{"compound": "electron-impact ion-pair formation from gas-phase AsO2I giving AsOI⁺ and O⁻", "method": "CCSD(T)//ωB97X-D3(BJ)", "remark": "not checked against measurements", "thermodynamic energy threshold E_thr at 0 K [eV]": 11.18}
{"compound": "the gas-phase dissociative ionization e⁻ + InMe2(dmae) → InMe(dmae)⁺ + CH3 + 2 e⁻", "system": "dmae: 2-dimethylaminoethoxo", "method": "B2GP-PLYP-D3(BJ)//ωB97X-D3(BJ)", "remark": "not checked against measurements", "thermodynamic energy threshold E_thr at 0 K [eV]": 8.12}
{"compound": "the gas-phase dissociative ionization e⁻ + [GaF3]2 → GaF3⁺ + GaF3 + 2 e⁻", "method": "r²SCAN-D4//ωB97X-D3(BJ)", "remark": "not checked against measurements", "thermodynamic energy threshold E_thr at 0 K [eV]": 15.30}
{"compound": "the gas-phase dissociative electron attachment e⁻ + CrO2HEt → CrO2H + C2H5⁻", "method": "B2GP-PLYP-D3(BJ)//ωB97X-D3(BJ)", "remark": "not checked against measurements; the double hybrid and the other functionals disagree; spin-contaminated", "thermodynamic energy threshold E_thr at 0 K [eV]": 5.21}